Computed values

Crystal  System  Functional  Result
MoO2(acac) adsorbed on the Mo(110) surface  acac: acetylacetonate  rev-vdW-DF2  maximum C-O bond length within the adsorbate 1.40 Å; d_C–H of the adsorbed species 1.15 Å
Ru(cyclo[CCHCHCHCH])(C2H5)(CO)2 adsorbed on Ru(10-15)  -  rev-vdW-DF2  maximum C-O bond length within the adsorbate 1.25 Å